First-principles data

According to HSE06@PBE, Mg3Hg3Se5S (Cm) has a theoretical band-gap energy of 1.12 eV.